DFT results

Within ωB97M-V/C-PCM//B3LYP-D4, the aqueous cleavage of the Si-O bond of Si(OH)3-OPO(OH)2 (a cluster model of phosphosilicate glass) by water (helped by H3PO4) (3 further explicit waters, etchant at 1 mol/L, associative path) (remark: this method missed its lab check; in ωB97M-V/SMD it lies below a neighboring minimum, so is no barrier from that side) is found to have a Gibbs free energy of the second transition state (H transfer) relative to the separated reactants at 25 °C of 34.2 kJ mol⁻¹. H3PO4-assisted hydrolysis of the Si-O bond in SiF3-OB(OH)2 (a borosilicate glass cluster model) in aqueous solution (3 further explicit waters, etchant at 1 mol/L, associative path) was studied in ωB97M-V/C-PCM//B3LYP-D4 (remark: this method missed its lab check; in ωB97M-V/SMD it lies below a neighboring minimum, so is no barrier from that side), where its Gibbs free energy of the second transition state (H transfer) relative to the separated reactants at 25 °C equals 27.5 kJ mol⁻¹ and its TS3 free energy referenced to the free reactants (H transfer, 25 °C) equals 52.9 kJ mol⁻¹. Within PBE0-D3(BJ)/SMD//B3LYP-D4, the reaction of the HF2⁻ anion with SiH3–GeH3 (model compound for SiGe) that cleaves the Si–Ge linkage in water (3 further explicit waters, etchant at 1 mol/L, associative path) (remark: this method missed its lab check; no saddle was found, so a constrained structure stands in for it) is found to have a ΔG_TS2 relative to the free reactants (Si-Ge breaking, T = 25 °C) of 77.7 kJ mol⁻¹. the aqueous cleavage of the Mo-O bond of MoO2(OH)-OMoO2OH (a cluster model of MoO3) by HBr (3 further explicit waters, etchant at 1 mol/L, its parts already together, a path on which the metal first binds the new group) was studied in ωB97M-V/SMD//B3LYP-D4 (remark: this method missed its lab check; the vibrations don't confirm a saddle; includes the metal's uptake of water; the metal may hold too few waters; forms with a further bridge, which can be much lower, were left out), where its ΔG_TS2 relative to the free reactants (Mo-O breaking, T = 25 °C) equals 51.6 kJ mol⁻¹. Within PBE0-D3(BJ)/SMD//B3LYP-D4, the aqueous cleavage of the B-N bond of B(OH)2-NHBH2 (a cluster model of boron nitride) by HF with H3O⁺ (3 further explicit waters, etchant at 1 mol/L, its parts already together, associative path) (remark: this method missed its lab check; in ωB97M-V/SMD it lies below a neighboring minimum, so is no barrier from that side) is found to have a Gibbs free energy of the second transition state (H transfer) relative to the separated reactants at 25 °C of 31.9 kJ mol⁻¹. Within r2SCAN-D4/SMD//B3LYP-D4, aqueous Si–H hydrolysis on silicon with HF as promoter (cluster model: Si(SiH3)3-H) (3 further explicit waters, etchant at 1 mol/L, associative path) (remark: this method missed its lab check; in ωB97M-V/SMD it lies below a neighboring minimum, so is no barrier from that side) is found to have a Gibbs energy change from the separated reactants to transition state 2 (Si–H bond scission accompanied by hydrogen transfer) at 25 °C of 117.5 kJ mol⁻¹. Within ωB97M-V/SMD//B3LYP-D4, the reaction of the HF2⁻ anion with Si(CH3)3–NHSiH3 (model compound for SiCN) that cleaves the Si–N linkage in water (3 further explicit waters, etchant at 1 mol/L, associative path) (remark: this method missed its lab check; in ωB97M-V/SMD it lies below a neighboring minimum, so is no barrier from that side) is found to have a ΔG_TS2 relative to the free reactants (Si-N breaking, T = 25 °C) of 41.8 kJ mol⁻¹. Within LC-ωPBE-D3(BJ)/SMD//B3LYP-D4, Ge–O bond cleavage in GeCl2(OH)-OGeH3 (a cluster model of GeO2) by HF together with H3O⁺ in aqueous solution (3 further explicit waters, etchant at 1 mol/L, its parts already together, associative path) (remark: this method missed its lab check; in ωB97M-V/SMD it lies below a neighboring minimum, so is no barrier from that side) is found to have a Gibbs free energy of the second transition state (H transfer) relative to the separated reactants at 25 °C of 32.4 kJ mol⁻¹.